DFT results

Crystal  Symmetry  Case  Functional  Remark  Surface energy γ [J m⁻²]
InPd$_2$Ti  Fm$\bar{3}$m  (110) face, 11.2 Å thick  r2SCAN+rVV10+SOC  doubtful: it includes the strain energy of another functional's geometry  1.69